| Compound | Space group | Functional | Result |
|---|---|---|---|
| Cr3 Si1 W2 | R-3m, rhombohedral | r2SCAN | imaginary part of the interband dielectric function at 0.5 eV 105; imaginary part of the interband dielectric function at 0.75 eV 53; imaginary part of the interband dielectric function at 1 eV 37; imaginary part of the interband dielectric function at 1.25 eV 35; imaginary part of the interband dielectric function at 1.5 eV 31; imaginary part of the interband dielectric function at 2 eV 27 |
| Mg3 Rh1 Y3 Zn2 | P-62m, hexagonal | r2SCAN | imaginary part of the interband dielectric function at 3 eV 8.9; imaginary part of the interband dielectric function at 5 eV 5.7 |
| Ni3 Pt1 Sc4 | R-3m, rhombohedral | r2SCAN | imaginary part of the interband dielectric function at 0.5 eV 24; imaginary part of the interband dielectric function at 0.75 eV 19; imaginary part of the interband dielectric function at 1 eV 13; imaginary part of the interband dielectric function at 1.25 eV 8.2; imaginary part of the interband dielectric function at 1.5 eV 7.5; imaginary part of the interband dielectric function at 2 eV 6.7 |
| Au4 Bi1 Sb3 | Pm-3m, cubic | r2SCAN | imaginary part of the interband dielectric function at 3 eV 6.6; imaginary part of the interband dielectric function at 5 eV 3.3 |
| Mg1 Y4 Zn5 | P4/mmm, tetragonal | r2SCAN | imaginary part of the interband dielectric function at 3 eV 13; imaginary part of the interband dielectric function at 5 eV 5.0 |
| Ag2 Mg3 Y1 | P63/mmc, hexagonal | r2SCAN | imaginary part of the interband dielectric function at 0.5 eV 86; imaginary part of the interband dielectric function at 0.75 eV 41; imaginary part of the interband dielectric function at 1 eV 44; imaginary part of the interband dielectric function at 1.25 eV 31; imaginary part of the interband dielectric function at 1.5 eV 17; imaginary part of the interband dielectric function at 2 eV 10 |
| Au8 Mg2 Sc1 | C2/m, monoclinic | r2SCAN | imaginary part of the interband dielectric function at 3 eV 11; imaginary part of the interband dielectric function at 5 eV 5.4 |
| Ir1 Ni2 V1 | I-4m2, tetragonal | r2SCAN | imaginary part of the interband dielectric function at 0.5 eV 67; imaginary part of the interband dielectric function at 0.75 eV 48; imaginary part of the interband dielectric function at 1 eV 40; imaginary part of the interband dielectric function at 1.25 eV 38; imaginary part of the interband dielectric function at 1.5 eV 44; imaginary part of the interband dielectric function at 2 eV 48 |
| SrMgAl2Sn | Imm2 | r2SCAN | imaginary part of the interband dielectric function at 3 eV 21; imaginary part of the interband dielectric function at 5 eV 4.4 |
| Co3 Fe3 Si2 | R3m, rhombohedral | r2SCAN | imaginary part of the interband dielectric function at 0.5 eV 14; imaginary part of the interband dielectric function at 0.75 eV 3.7; imaginary part of the interband dielectric function at 1 eV 2.1; imaginary part of the interband dielectric function at 1.25 eV 9.1; imaginary part of the interband dielectric function at 1.5 eV 14; imaginary part of the interband dielectric function at 2 eV 26 |
| Cr1 Fe2 | I4/mmm, tetragonal | r2SCAN | imaginary part of the interband dielectric function at 0.5 eV 38; imaginary part of the interband dielectric function at 0.75 eV 45; imaginary part of the interband dielectric function at 1 eV 37; imaginary part of the interband dielectric function at 1.25 eV 32; imaginary part of the interband dielectric function at 1.5 eV 29; imaginary part of the interband dielectric function at 2 eV 23 |
| Al7 Ca3 Mg2 | R-3m, rhombohedral | r2SCAN | imaginary part of the interband dielectric function at 3 eV 15; imaginary part of the interband dielectric function at 5 eV 3.6 |
| HfZrCuZn | F-43m | r2SCAN | imaginary part of the interband dielectric function at 0.5 eV 22; imaginary part of the interband dielectric function at 0.75 eV 26; imaginary part of the interband dielectric function at 1 eV 29; imaginary part of the interband dielectric function at 1.25 eV 26; imaginary part of the interband dielectric function at 1.5 eV 25; imaginary part of the interband dielectric function at 2 eV 19 |
| Ag2 Au3 Pd1 | Fddd, orthorhombic | r2SCAN | imaginary part of the interband dielectric function at 3 eV 7.8; imaginary part of the interband dielectric function at 5 eV 4.6 |
| Ca4YTe5 | I4/mmm | r2SCAN+rVV10 | imaginary part of the interband dielectric function at 0.5 eV 0.71; imaginary part of the interband dielectric function at 0.75 eV 12; imaginary part of the interband dielectric function at 1 eV 2.6; imaginary part of the interband dielectric function at 1.25 eV 1.5; imaginary part of the interband dielectric function at 1.5 eV 0.70; imaginary part of the interband dielectric function at 2 eV 0.27 |
| Ge3 La3 Ni2 | Cmcm, orthorhombic | r2SCAN | imaginary part of the interband dielectric function at 0.5 eV 38; imaginary part of the interband dielectric function at 0.75 eV 39; imaginary part of the interband dielectric function at 1 eV 25; imaginary part of the interband dielectric function at 1.25 eV 21; imaginary part of the interband dielectric function at 1.5 eV 19; imaginary part of the interband dielectric function at 2 eV 15 |
| Co3NiN | Pm-3m | r2SCAN | imaginary part of the interband dielectric function at 3 eV 12; imaginary part of the interband dielectric function at 5 eV 8.6 |
| Ac1 C2 | I4/mmm, tetragonal | r2SCAN | imaginary part of the interband dielectric function at 0.5 eV 9.8; imaginary part of the interband dielectric function at 0.75 eV 5.1; imaginary part of the interband dielectric function at 1 eV 2.0; imaginary part of the interband dielectric function at 1.25 eV 1.2; imaginary part of the interband dielectric function at 1.5 eV 0.78; imaginary part of the interband dielectric function at 2 eV 0.47 |
| Ga4 Pt1 Rh1 Sr2 | Amm2, orthorhombic | r2SCAN | imaginary part of the interband dielectric function at 0.5 eV 53; imaginary part of the interband dielectric function at 0.75 eV 37; imaginary part of the interband dielectric function at 1 eV 31; imaginary part of the interband dielectric function at 1.25 eV 26; imaginary part of the interband dielectric function at 1.5 eV 20; imaginary part of the interband dielectric function at 2 eV 11 |
| Mg14AlBi | Amm2 | r2SCAN | imaginary part of the interband dielectric function at 0.5 eV 198; imaginary part of the interband dielectric function at 0.75 eV 119; imaginary part of the interband dielectric function at 1 eV 81; imaginary part of the interband dielectric function at 1.25 eV 45; imaginary part of the interband dielectric function at 1.5 eV 27; imaginary part of the interband dielectric function at 2 eV 13 |
| Al1 Ge1 W1 | F222, orthorhombic | r2SCAN | imaginary part of the interband dielectric function at 0.5 eV 20; imaginary part of the interband dielectric function at 0.75 eV 7.3; imaginary part of the interband dielectric function at 1 eV 5.0; imaginary part of the interband dielectric function at 1.25 eV 6.0; imaginary part of the interband dielectric function at 1.5 eV 11; imaginary part of the interband dielectric function at 2 eV 23 |
| Nb3 Ta3 Ti1 | P21/m, monoclinic | r2SCAN | imaginary part of the interband dielectric function at 0.5 eV 134; imaginary part of the interband dielectric function at 0.75 eV 44; imaginary part of the interband dielectric function at 1 eV 22; imaginary part of the interband dielectric function at 1.25 eV 16; imaginary part of the interband dielectric function at 1.5 eV 13; imaginary part of the interband dielectric function at 2 eV 10 |
| Pt1 Rh2 Sn1 | P4/mmm, tetragonal | r2SCAN | imaginary part of the interband dielectric function at 0.5 eV 20; imaginary part of the interband dielectric function at 0.75 eV 23; imaginary part of the interband dielectric function at 1 eV 30; imaginary part of the interband dielectric function at 1.25 eV 39; imaginary part of the interband dielectric function at 1.5 eV 39; imaginary part of the interband dielectric function at 2 eV 34 |
| Al2 La1 Zn2 | P4/nmm, tetragonal | r2SCAN | imaginary part of the interband dielectric function at 0.5 eV 29; imaginary part of the interband dielectric function at 0.75 eV 25; imaginary part of the interband dielectric function at 1 eV 28; imaginary part of the interband dielectric function at 1.25 eV 30; imaginary part of the interband dielectric function at 1.5 eV 24; imaginary part of the interband dielectric function at 2 eV 26 |